Calculated properties

* the reaction CH2C* → CHC* + H* on Al/Cu-terminated η2-CuAl(001) (axes b < c < a): optB88-vdW//rev-vdW-DF2 (remark: the same calculation in rev-vdW-DF2 missed its lab check) activation energy (Ea) relative to the adsorbed reactant state 1.10 eV